Q: What does DFT-r2SCAN give for Au3 Cu1 Zn7 (Cm)?
A: The formation energy is -0.2 eV per atom.

Task: estimate the vdW-DF2 result for B4 Mn2 Ta1 (Immm).
Answer: density of states within about 0.2 eV of the Fermi energy 0.361 states/eV per atom, spin polarisation near the Fermi level -6.55 % and largest on-site spin moment 1.801 μB

Q: What does DFT-HSE06 give for Cd substituting for Ir in Sr4IrO6 (R-3c) (1 in 4) (remark: doubtful: it includes the strain energy of another functional's geometry)?
A: The substitution energy E_sub is 1.4 eV.

Q: What does MS-B86bl give for the (100) surface of Nb8Sn (I4/mmm) (9.8 Å film)?
A: The density of states within about 0.2 eV of the Fermi energy is 1.183 states/eV per atom.

Q: What does rVV10 give for the (11-20) surface of KAsF6 (potassium hexafluoroarsenate) (R-3m) (15.0 Å thin film)?
A: The EA is 4.2 eV.

Task: estimate the optPBE-vdW result for Co3NiB4 (Cm).
Answer: volume 8 Å³ per atom

Q: What does optB86b-vdW give for the (10-11) surface of MnSn (P6/mmm) (4.2 Å film) (remark: doubtful: it includes the strain energy of another functional's geometry)?
A: The specific surface energy is 1.6 J m⁻².

Task: estimate the DFT (LDA) result for a Br2 Cl2 Cs2 Pb1(100) slab (I4/mmm) (11.2 Å thin film).
Answer: VBM depth below vacuum 5.6 eV

Task: estimate the DFT-HSE06 result for Co(Pd)⁰ in Co1 Ga1 Pd1 Ti1 (I-4m2) (supercell of 32 atoms) (remark: doubtful: the average over energy may be far from the value at the Fermi level itself, and can even change the other way).
Answer: density of states within about 0.4 eV of the Fermi energy 0.218 states/eV per atom

Q: What does HSE06+D3(BJ) give for As(Se) (site 4 of 4) in S1 Se1 Zr1 (P3m1) (x_As = 25%) (remark: doubtful: the moment doesn't fit the electron count, so bands are partly filled on this k-mesh)?
A: The calculated occupied-unoccupied gap is 0.000 eV, the total magnetic moment per cell is 0.556 μB and the largest on-site spin moment is 0.218 μB.

Q: What does AM05 give for V(In)⁰ in Hf3 In3 Rh2 (P31m) (supercell of 48 atoms)?
A: The density of states within about 0.4 eV of the Fermi energy is 0.503 states/eV per atom.

Task: estimate the PBEsol+D3 result for Ba(i)⁰ in Ba1 Ga4 O8 Sr1 (P-31m) (supercell of 42 atoms).
Answer: calculated largest energy gap near the Fermi level 2.526 eV and calculated occupied-unoccupied gap 0.000 eV

Task: estimate the rev-vdW-DF2 result for a 2D sheet of Mo2 S6 Se4 W3 (Cm) (1L).
Answer: VBM depth below vacuum 5.8 eV

Task: estimate the DFT (LDA) result for Sb(P) (site 2 of 4) in Al1 As4 In7 P4 (Cm) (1 of 12 replaced) (remark: doubtful: it includes the strain energy of another functional's geometry).
Answer: substitution energy E_sub 0.4 eV

Task: estimate the DFT-HSE06 result for Sc2VAlO6 (R3) (remark: doubtful).
Answer: calculated largest energy gap near the Fermi level 3.040 eV

Task: estimate the WC result for the (110) surface of Zr2ZnIn (Pmmm) (7.4 Å film).
Answer: density of states within about 0.2 eV of the Fermi energy 1.220 states/eV per atom

Q: What does DFT-PBEsol give for P1 Rb1 Zn1 (P6_3/mmc)?
A: The effective mass of electrons is 0.14 m₀.

Task: estimate the DFT-PBEsol result for Be(Ge) in hexagonal Mn3Ge (1 of 6 replaced).
Answer: density of states within about 0.4 eV of the Fermi energy 1.246 states/eV per atom, spin polarisation near the Fermi level 39.50 %, total magnetic moment per cell 22.23 μB and largest on-site spin moment 1.579 μB

Task: estimate the DFT-PBEsol result for Si(Ge) in Al1 Co1 Ge1 (P4/nmm) (1 of 8 replaced).
Answer: substitution energy E_sub -0.4 eV

Task: estimate the DFT-r2SCAN result for a sheet of ScSiSe3 (R-3) (2 layers).
Answer: VBM depth below vacuum 6.4 eV

Q: What does mBEEF give for Zr(Ni) (14-fold site) in Ni2Ge (dinickel germanide) (P6_3/mmc) (1 of 24 replaced)?
A: The density of states within about 0.4 eV of the Fermi energy is 0.549 states/eV per atom.

Task: estimate the DFT-PBEsol result for GeSe (P63/mmc).
Answer: density of states within about 0.4 eV of the Fermi energy 0.236 states/eV per atom

Q: What does DFT-PBEsol give for K(Ba) (14-fold site) in Al5 Ba4 In1 Sr1 (P-6m2) (1 of 12 replaced)?
A: The density of states within about 0.4 eV of the Fermi energy is 0.657 states/eV per atom.

Q: What does PBEsol+DMFT give for Ge substituting for Al in AlTiNbO6 (Cc) (1 in 4)?
A: The max. long-lived d moment (PM state) is 0.942 μB and the largest instantaneous d-shell moment m_inst is 1.390 μB.